Calculations on AlB2-type ScB₂ (space group #191) with PW91 yield an average DOS within approximately ±0.2 eV of the Fermi level of 0.312 states/eV per atom, a mean Fermi speed of 5.919 10⁵ m/s, a direction-averaged Drude plasma frequency of 5.497 eV, a basal-plane Drude plasma energy ħω_p of 5.636 eV, an intraband plasma frequency ω_p (E ∥ c) of 5.209 eV and a direction-averaged ρλ of 10.10 10⁻¹⁶ Ω m². Calculations on ScNi2Ga (space group Fm-3m) with DFT-LDA yield an average DOS within approximately ±0.2 eV of the Fermi level of 0.571 states/eV per atom and a mean Fermi speed of 4.856 10⁵ m/s.